Computed values

r2SCAN ΔSCF on HSE06 geometries predicts that an Al atom (bonded to 5 O at 1.82 to 1.92 Å; 1.9 Å from the defect's centre; 4.9 Å into the amorphous Al2O3 from the interface) at an O vacancy (charge +2; 4.3 Å into the amorphous Al2O3 from the interface) in a stack of Al₂O₃-on-silicon system with (001) substrate orientation (remark: atoms' shifts narrowly missed their lab check; one small model of the interface; includes a wider rearrangement of the stack; an unsure alignment; the frozen core made Al's shifts 12% off in test molecules) has an Al 2p BE shift vs. the same atom without the defect of 0.90 eV. r2SCAN on r2SCAN+rVV10 geometries predicts that an F atom (bonded to C, and to Mg of the surface) of intact adsorbed hexafluoroacetylacetone (enol) on clean (100) surface of MgO (coverage 0.71 per nm²) (remark: at best metastable, as a reacted form is lower; a bond of the surface opens) has a Bader charge on F in the ground state of -0.69 e, a Bader charge on F in the core-hole state, including the charge of the hole of 0.03 e and a core-hole-induced increase in the adsorbate's Bader electron count (overestimates CT) of 0.11. r2SCAN meta-GGA predicts that the Cr interstitial in trinickel silicide [Pm3̄m] (remark: not checked against measurements; it pushes an atom of Ni off its site) has a heat of solution of Cr from bulk chromium of 4.23 eV. r2SCAN with HSE06 band edges gives the Si interstitial in alpha-aluminium oxide [R3̄c] (remark: a lower state may be missing; the host's gap may be too narrow) a (2-/4-) thermodynamic transition level below the conduction band edge of 0.59 eV. r2SCAN+rVV10 predicts that a bilayer of PtSSe (S-Pt-Se from the bottom) in AbC BaC stacking (sites lettered from the bottom, anions in capitals) has an interlayer gap Δz between the interfacial atomic planes of 2.919 angstrom, an interlayer shear mode (SM) frequency for rigid layers of 18.6 cm⁻¹ and a layer-breathing phonon frequency with the layers treated as rigid of 27.3 cm⁻¹. HISS gives Si on C's site near the interface of nitrided SiO2 on the polar faces of 4H-SiC (3.8 Å into the 4H-SiC from interface 1, the Si face, (0001), of 4H-SiC against nitrided SiO2, at a site bonded to 4 Si, Fermi level at the VBM of 4H-SiC, against Si and graphite) (remark: one site in one model; not checked against measurements) a formation energy of the +2 charge state of 3.79 eV, a formation energy of the +1 charge state of 3.53 eV and a formation energy of the 0 charge state of 3.95 eV. RPBE-D3//r2SCAN+rVV10 gives acetic acid adsorbed on hydroxylated tetragonal SrTiO3(001), SrO-ended, with 3.3 OH that bridge two Sr and 3.3 lattice OH per nm² (coverage 0.83 per nm², reacted: split into C2H3O2 (on Sr) and H (on O), 1 O-H bond opened) (remark: not checked against measurements; the real surface's reconstruction is left out; the surface is metastable, as it has a lower form; other products may be lower) a reactive chemisorption energy, gas-phase reference (negative = exothermic) of -1.80 eV. r2SCAN + transition-state theory with a kT/h prefactor predicts that O vacancy near the amorphous La₂O₃/amorphous HfO₂ interface (1.3 Å into the amorphous HfO2 from interface 1, total charge +1, reaction: H in the O vacancy → the vacancy + H on a nearby anion) (remark: one path at one site in one model; the products have a lower arrangement; not checked against measurements) has a log10 of the ZPE-corrected reverse rate constant in s⁻¹ at 125 °C of 9.6 and a log10 of the ZPE-corrected reverse rate constant in s⁻¹ at 400 °C of 11.2. RPBE//rev-vdW-DF2 gives the reaction Al(iPr-amd)I* → Al(iPr-amd)* + I* on Al/Cu-terminated θ-CuAl2(101) (iPr-amd: N,N'-diisopropylacetamidinate) (remark: this method puts whole depositions too far uphill) a reaction energy with each species adsorbed separately of -0.45 eV. PBEsol ΔSCF on HSE06 geometries gives an O atom (bonded to 2 Si at 1.61 to 1.62 Å with an angle of 165°; 2.4 Å from the defect's centre; 3.0 Å into the amorphous SiO2 from the interface) at an O vacancy (charge 0; 0.9 Å into the amorphous SiO2 from the interface) in a stack of SiO2 on Si(110) (remark: atoms' shifts narrowly missed their lab check; one small model of the interface) an O 1s chemical shift from the average binding energy in the bulk-like region of the amorphous SiO₂ in the absence of the defect of -0.32 eV, an O 1s ΔBE (initial-state part, ref. mean BE inside a-SiO₂ without the defect) of 0.16 eV and a core-hole relaxation contribution to the O 1s chemical shift vs. the defect-free a-SiO₂ interior average of -0.48 eV. rev-vdW-DF2 predicts that adsorbed Si₂H₆ on NiSi(111) (mixed Ni/Si termination, CO precoverage 8.6 nm⁻²) (1.16 nm² cell) (remark: the surface itself rearranges) has a longest Si-H bond length in the adsorbate of 1.51 angstrom and a silicon–silicon bond length in the adsorbate of 2.35 angstrom. r2SCAN meta-GGA predicts that an O atom (bonded to 3 In and 1 Ga; 3.23 Å from the defect) at interstitial H (charge -1; as H on metal; nearest metals In at 1.9 Å, Ga at 1.9 Å, Zn at 2.6 Å, Ga at 2.8 Å and Zn at 3.1 Å) in amorphous 1:4:1 indium-gallium-zinc oxide (remark: such values missed their lab check; a learned potential made the glass; usually not the lowest form at this charge; includes a lasting rearrangement of the glass) has a ¹⁷O C_Q of 2.08 MHz and an asymmetry parameter of the nuclear quadrupole interaction of 0.27. r2SCAN meta-GGA predicts that Ca-doped wurtzite ZnS with Ca on 4.17% of cation sites (stress-free, one quasi-random Zn46Ca2S48 cell, uniform polarization reversal through the layered hexagonal structure) (remark: the same calculation in r2SCAN+rVV10 missed its lab check; real films switch at far lower fields) has a forward intrinsic coercive field (maximum-slope estimate from the switching path) of 29.4 MV/cm and an intrinsic coercive field from max. dE/dP along the path, backward switching of 29.5 MV/cm. r2SCAN+rVV10 gives a Pb adatom on bare TaC(100) (remark: this method missed its lab check on metal adatoms) an adatom binding energy relative to the free atom (negative = bound) of -3.156 eV. r2SCAN meta-GGA gives Si_Ni substitution at the metastable configuration of the coincidence-site-lattice interface between NiAl(110) and N-terminated wurtzite AlN(0001̄) (substituting for Ni 1.7 Å from the interface plane, one solute atom per 0.93 nm², matched at 8:11 surface cells, rotated by 12.4°, AlN strained by 3.7% and -2.7%) (remark: not checked against measurements; an idealized interface, with no sites tried inside the AlN; the clean interface may be only metastable; the solute relaxes over 1 Å off that site) an impurity segregation energy with respect to a substitutional lattice site in bulk NiAl (negative if bound) of -1.50 eV. HSE06 hybrid DFT gives a substitutional Hf impurity at the Y site adjacent to a substitutional N impurity at the O site in bixbyite yttrium(III) oxide (charge +1, spin 1/2, on the Y site with 6 O at a mean 2.28 Å, about C1 symmetry, nucleus: O with 1 Hf at 2.17 Å and 3 Y at 2.30 to 2.33 Å, 2.77 Å from the atom with the most spin) a ¹⁷O isotropic hyperfine coupling constant of -9.86 MHz, an anisotropic ¹⁷O hyperfine coupling constant b (A∥ = a + 2b) of -6.57 MHz, an e²qQ/h for ¹⁷O of 1.25 MHz, a nuclear quadrupole coupling asymmetry η of 0.67, a Voronoi atomic spin population ρ of 0.038 electrons and a s-orbital spin population in the atom's PAW sphere of 0.001 electrons. r2SCAN+rVV10//rev-vdW-DF2 predicts that atomic oxygen adsorbed on iridium (211) with CH₂CHCH₂ preadsorbed at 1.8 per nm² (1.09 nm² cell) (remark: the same calculation in rev-vdW-DF2 missed its lab check on clean surfaces) has a reaction energy of formation from gaseous H₂O and gaseous H₂ of -0.07 eV and a change in E_ads with respect to the pristine surface (positive = less strongly bound) of 0.16 eV. DD-PBE0 on HSE06 geometries predicts that a substitutional Rh impurity at the Ga site in β-gallia (charge +1, spin 1/2, on the Ga site with 6 O at a mean 2.00 Å, about Cs symmetry, nucleus: Ga with 4 O at 1.82 to 1.90 Å, 3.34 Å from the atom with the most spin) has a CQ(⁶⁹Ga) of 21.1 MHz and a Voronoi atomic spin population ρ of 0.004 electrons. r2SCAN+rVV10//rev-vdW-DF2 gives the formation of AlCl₂* and Cl* from AlCl₃* on the Al/Co-terminated CoAl(110) slab with Al preadsorbed at an areal density of 14.3 nm⁻² (0.91 nm² cell) (remark: the same calculation in rev-vdW-DF2 missed its lab check on clean surfaces' barriers; the slab's lower magnetic state isn't used; the clean surface's value is doubtful) a change in apparent activation energy relative to the clean surface, both measured from the gas phase of -0.28 eV. r2SCAN+rVV10//rev-vdW-DF2 gives CoH(PF₃)₄ adsorbed on the Co/Si-terminated CoSi₂(110) surface (remark: the same calculation in rev-vdW-DF2 missed its lab check on binding energies) a harmonic Gibbs free energy of adsorption at 10 Pa and 200 °C of 0.73 eV, a harmonic Gibbs free energy of adsorption at 10 Pa and 300 °C of 1.00 eV and a harmonic Gibbs free energy of adsorption at 10 Pa and 400 °C of 1.27 eV. r2SCAN meta-GGA predicts that an O atom (bonded to 4 Zn; 3.95 Å from the defect) at an O vacancy (charge +2; the missing O was bonded to 2 In and 2 Zn; nearest metals Zn at 2.3 Å, Zn at 2.4 Å, In at 2.4 Å, In at 2.7 Å and Zn at 2.9 Å) in amorphous In-Zn mixed oxide with a molar In-to-Zn ratio of 1:5 (remark: not checked against measurements; a learned potential made the glass; without the cell's charged background, about 0.2 eV higher per unit of positive charge; with the core hole its sign may differ) has a ΔEB(O 1s, initial state) with respect to the pristine-film O average of 0.12 eV and an O 1s binding energy shift in the initial-state approximation, relative to the same atom without the defect of 0.05 eV. r2SCAN+rVV10 predicts that ZnEt2 adsorbed on diamond(111), with one H on each top C atom (coverage 1.14 per nm², intact) (remark: not checked against measurements) has an adsorption energy, negative when adsorption is favourable of -0.49 eV. r2SCAN+rVV10 gives a short-circuited RuAl(110)/Hf₀.₅Zr₀.₅O₂(001)/RuAl(110) capacitor with a ferroelectric Pca2_1 film (8 cation planes thick, ordered alloy, CsCl-type RuAl strained to fit the film, abrupt single-domain model, polarization counted from cubic fluorite, with 1/2 N added for each outermost cation at its top interface, at the bottom electrode) (remark: this method missed its lab check; includes any change in the interface's bonding) a change in the interfacial barrier EC − EF on ferroelectric switching (P away from minus toward the electrode) of -0.07 eV and an effective screening length λ_eff of -0.006 angstrom. PW6B95-D3(BJ)//ωB97X-D3(BJ) gives the oxidative addition reaction Ru(CH₂CHCHCH₂)(CO)₂ + CH₄ → RuH(CH₂CHCHCH₂)(CH₃)(CO)₂ in the gas phase (remark: the same calculation in ωB97M-V missed its lab check on activation energies) an enthalpy of the singlet transition state for step 1 of 2 relative to the separated reactants at 298 K of 40.4 kJ mol⁻¹.